Within r2SCAN meta-GGA, Sc4Ni13C4 (Cmmm) is found to have an intraband plasma frequency of 2.15 eV, an rms Fermi velocity ⟨v_F²⟩^(1/2) of 2.08 ×10⁵ m/s, a bulk resistivity × electron mean free path of 24.0 ×10⁻¹⁶ Ω m², a minimum plasma frequency of 1.97 eV, a maximum plasma energy ħω_p of 2.34 eV and a figure of merit ρλ along the optimal transport axis of 22.6 ×10⁻¹⁶ Ω m².
Within r2SCAN meta-GGA, Y<sub>2</sub>Ag<sub>2</sub>In<sub>3</sub> (C2/m) is found to have a g(E<sub>F</sub>) of 0.39 per eV per atom.
DyMn<sub>6</sub>Ge<sub>6</sub> (P6/mmm) was studied in r2SCAN meta-GGA, where its Dy-5d N(E<sub>F</sub>) per eV per Dy atom equals 0.24, its Mn-3d N(E<sub>F</sub>) per eV per Mn atom equals 0.38, its Ge-4s N(E<sub>F</sub>) per eV per Ge atom equals 0.007 and its Ge-4p N(E<sub>F</sub>) per eV per Ge atom equals 0.098.
BaLa<sub>2</sub>Ru (R3m) was studied in r2SCAN meta-GGA, where its site-projected magnetic moment of Ba equals -0.05 μB.
Mg<sub>3</sub>Au<sub>2</sub>Al (Ibam) was studied in r2SCAN meta-GGA, where its Au-5d N(E<sub>F</sub>) per eV per Au atom equals 0.052 and its Al-3p N(E<sub>F</sub>) per eV per Al atom equals 0.50.
Within r2SCAN meta-GGA, Mn<sub>3</sub>Co<sub>20</sub>B<sub>6</sub> (Fm-3m) is found to have a formation enthalpy of -0.13 eV per atom.
Within r²SCAN with spin–orbit coupling, Ca<sub>2</sub>GeP<sub>2</sub> (Cmc2<sub>1</sub>) is found to have an energy separation of the spin-split valence bands of 4 meV and a conduction band spin-splitting energy of 0.00 meV.
C<sub>10</sub>H<sub>9</sub>NO<sub>6</sub>Zn (P-1) was studied in r²SCAN+rVV10 shifted to the HSE06 gap, where its zero-frequency electronic refractive index equals 1.74, its electronic part of the relative permittivity (ε<sub>el</sub>) equals 3.01, its refractive index at 589 nm equals 1.77, its long-wavelength refractive-index anisotropy equals 0.343, its double refraction for 589 nm light equals 0.383 and its Abbe value equals 25.